PET-MAD-S 1.6 (machine-learned potential) gives tetragonal cesium lithium indium iodide Cs2LiInI6 (P4/mmm, #123) an elastic stiffness coefficient c44 of 5.62 GPa.

PBE+D3(BJ) gives orthorhombic C6 Ge1 Si7 (Imm2, #44) a calculated E_gap of 0.00 eV.

DFT (r2SCAN) gives orthorhombic MnSiN2 (manganese silicon nitride) (Pna21, #33) (under biaxial strain of +1% in the (010) plane, other dimensions fixed) a mean nearest-neighbour distance of 1.838 Å, a shortest center-to-vertex distance in the N coordination polyhedron of 1.743 Å and a longest N–X distance (X = first-shell neighbor) of 1.758 Å.

HSEsol predicts that 2H delafossite copper indium oxide (under biaxial strain of -3% in the (0001) plane, other dimensions fixed) has a calculated E_gap of 1.90 eV.

DFT (r2SCAN) gives C15 CaAl2 (Fd-3m, #227) a cell parameter a of 7.985 Å, a calculated density of 2.454 g/cm^3 and a mean nearest-neighbour distance of 2.986 Å. As measured, it has a = 8.038 Å (Cu2Mg type) and a density of 2.405 g/cm³ (X-ray density).

DFT (r2SCAN) gives trigonal copper cadmium indium oxide CuCdInO3 (P3m1, #156) (at 5 GPa) a V/N of 11.9 Å3/atom.

rev-vdW-DF2 predicts that orthorhombic B2 N3 Sb1 (Cmcm, #63) has a calculated density of 4.584 g/cm^3, a mean nearest-neighbour distance of 1.554 Å, a cell parameter a of 2.711 Å, a unit-cell edge length b of 16.01 Å, a unit cell dimension c of 6.190 Å and an average of the 3 shortest interatomic distances from the Sb site of 2.113 Å.

DFT-PBE gives half-Heusler TiCoAs (F-43m) a min. optical phonon freq. at Γ (imag. as negative) of 246.6 cm-1.

DFT-PBE gives Cd5S4Se (R3m) (at 4 GPa) a V/N of 25.1 Å3/atom.

DFT (LDA) gives a sheet of MnNiSSe (remark: doubtful) an electron work function of 4.12 eV.

DFT (r2SCAN) gives ellisite (Tl3AsS3) a harmonic mean of the directional hole effective masses of 0.888 m0.

SevenNet-0 (machine-learned potential) predicts that monoclinic gallium aluminum selenide Ga3AlSe6 (Cm, #8) (remark: doubtful: it relaxed to a cell whose proportions differ from the given one's by over 8%) has a shear modulus (VRH average) of 9.93 GPa, a Hill-averaged Young's modulus of 24.93 GPa, a Poisson's ratio (Voigt–Reuss–Hill average) of 0.256, a polycrystalline longitudinal sound velocity of 2.603 km/s, a transverse wave speed c_T in a polycrystalline solid of 1.491 km/s and an elastic-constant Debye temperature T_D of 165.6 K.

HSE06@PBE gives tetragonal aluminum gallium arsenide Al2GaAs3 (I-4m2, #119) ((110) plane strained biaxially by +2%) a calculated E_gap of 1.79 eV.

PET-OMAD-S (machine-learned potential) predicts that orthorhombic magnesium zinc telluride Mg3ZnTe4 (Cmmm, #65) has a V/N of 25.0 Å3/atom.

MACE-MPA-0 (machine-learned potential) predicts that Ag2In2SSe3 (C2) has a B_0 of 42 GPa.

DFT-PBEsol gives cubic EuAl2 intermetallic (Fd-3m, #227) a calculated E_gap of 0.00 eV.

DFT-PBE predicts that SnGe3Si8 (P3m1) has an E_form of 0.07 eV per atom.

PET-OMat-S (machine-learned potential) gives trigonal Al2 As2 Ga1 Sb1 (P3m1, #156) (lattice parameters set to GaAl2P2Sb values) an elastic stiffness coefficient c44 of 27.71 GPa, a Poisson's ratio (Voigt–Reuss–Hill average) of 0.320, a polycrystalline longitudinal sound velocity of 5.194 km/s, a transverse wave speed c_T in a polycrystalline solid of 2.670 km/s and an elastic-constant Debye temperature T_D of 309.7 K.

DFT-PBE predicts that monoclinic W3Ag intermetallic (P2/m, #10) (uniaxial [010] strain of -1%) has an electronic DOS in a window of about ±0.2 eV centered on the Fermi energy of 0.645 states/eV per atom, an energy relative to the unstrained structure of 0.587 meV per atom and an applied uniaxial stress (σ > 0 for tension) of -1.182 GPa.

PET-OMat-S (machine-learned potential) predicts that Pb6SeS2Te3 (P31m) has a V/N of 40.0 Å3/atom.

DFT (LDA) predicts that cubic Cs3Bi (cesium bismuthide) (Fm-3m, #225) has a harmonic mean of the directional hole effective masses of 0.536 m0.

DFT (r2SCAN) gives orthorhombic Al3 As1 B3 P5 (Pmm2, #25) (remark: doubtful) an electron band mass of 0.42 m0.

DFT-PBEsol predicts that CrFe2B3 (Amm2) has a net magnetic moment μ of 0.57 μB per atom.

DFT-PBE predicts that rhombohedral potassium tantalum sulfide KTaS3 (R3c, #161) (remark: doubtful) has a harmonic mean of the directional hole effective masses of 0.811 m0.

DFT-PBE predicts that orthorhombic Hf1 P1 Sb1 W1 (Imm2, #44) ((001) plane strained biaxially by +1.2%) (remark: doubtful) has a Fermi-surface average of v_F of 3.867 10⁵ m/s.

DFT-PBEsol gives tetragonal Ba3 Hf2 O12 Sr1 Zr2 (I4mm, #107) a V/N of 14.4 Å3/atom.

DFT-PBE gives orthorhombic ZnSiN2 (Pna21) (+1% uniaxial strain along [100]) a V/N of 10.6 Å3/atom.

SevenNet-0 (machine-learned potential) predicts that rhombohedral sodium palladium antimonide NaPd4Sb2 (R-3m, #166) (remark: without LO-TO splitting) has a highest phonon wavenumber at q = 0 (without LO–TO splitting) of 171 cm-1.

DFT-PBE gives Cu3TaSe4 (P-43m) a Poisson's ratio (Voigt–Reuss–Hill average) of 0.234, a polycrystalline longitudinal sound velocity of 3.185 km/s, a transverse wave speed c_T in a polycrystalline solid of 1.878 km/s and an elastic-constant Debye temperature T_D of 215.8 K.

DFT (r2SCAN) gives tetragonal B2 N1 P1 (P-4m2, #115) (remark: without LO-TO splitting) a highest phonon wavenumber at q = 0 (without LO–TO splitting) of 921 cm-1.

DFT-PBE predicts that tetragonal Cu2MgSnS4 (copper magnesium tin sulfide) (I-4, #82) ((001) plane strained biaxially by +2%) has a V/N of 21.4 Å3/atom.

PET-OMat-S (machine-learned potential) predicts that trigonal PdInSn2 intermetallic (P-3m1, #164) has a V/N of 24.9 Å3/atom.